formula & symmetry & case & method & result \\
\hline
Ba4SrTe5 & #166 & - & GGA-PBEsol & lowest optical phonon at the zone centre (negative if imaginary) 36.15 cm⁻¹; mean electronic relative permittivity 6.272; mean lattice thermal conductivity at 300 K 5.286 W/(m K); lattice thermal conductivity across the c axis at 300 K 5.289 W/(m K); lattice thermal conductivity along the c axis at 300 K 5.279 W/(m K); mean lattice thermal conductivity at 300 K with a single isotope of each element 5.404 W/(m K) \\
Sr2SnSiGe & #6 & - & GGA-PBEsol & lowest optical phonon at the zone centre (negative if imaginary) 74.25 cm⁻¹ \\
InGa5BAs7 & #160 & uniaxially strained by -1.5% along [0001] & r²SCAN & lowest optical phonon at the zone centre (negative if imaginary) 34.33 cm⁻¹ \\
LaAuGa6 & #123 & at 15 GPa & r²SCAN & lowest optical phonon at the zone centre (negative if imaginary) 49.66 cm⁻¹ \\